Within LDA, Al$_{3}$Ga$_{5}$S$_{3}$Se$_{5}$ (P3m1, #156) (+1.5% uniaxial strain along [1-100], other dimensions held) is found to have a computed min. direct gap of 1.124 eV.